Cs3Rb(O2)4 (I-42m)
functional: hybrid DFT (HSE06)
sizes of the largest moments within atomic spheres (O): 0.32 μB

BaCuCrF7 (C2)
functional: hybrid DFT (HSE06)
sizes of the largest moments within atomic spheres (Cr): 2.39 μB
sizes of the largest moments within atomic spheres (Cu): 0.81 μB

La6RuSe5 (C2/m)
functional: hybrid DFT (HSE06)
sizes of the largest moments within atomic spheres (Ru): 0.21 μB

MgZn2Ti3O8 (C2/m)
functional: hybrid DFT (HSE06)
sizes of the largest moments within atomic spheres (Ti): 0.62 μB

Mn3TeO8 (Cmc21)
functional: hybrid DFT (HSE06)
sizes of the largest moments within atomic spheres (Mn): 3.31 μB

C6H14CuN2O6 (P21)
functional: hybrid DFT (HSE06)
sizes of the largest moments within atomic spheres (Cu): 0.72 μB

C9H10CoO9 (P-1)
functional: hybrid DFT (HSE06)
sizes of the largest moments within atomic spheres (Co): 2.64 μB

NaMoSi2O6 (C2/c)
functional: hybrid DFT (HSE06)
sizes of the largest moments within atomic spheres (Mo): 1.72 μB

CaGaIrO6 (P-31c)
functional: hybrid DFT (HSE06)
sizes of the largest moments within atomic spheres (Ir): 0.82 μB
sizes of the largest moments within atomic spheres (O): 0.25 μB

Rb2KUBr8 (P2/m)
functional: hybrid DFT (HSE06)
sizes of the largest moments within atomic spheres (U): 1.17 μB

Ba4Mn2PtO10 (Cmce)
functional: hybrid DFT (HSE06)
sizes of the largest moments within atomic spheres (Mn): 2.50 μB

Cs2SrMnBr6 (P-3m1)
functional: hybrid DFT (HSE06)
sizes of the largest moments within atomic spheres (Mn): 4.57 μB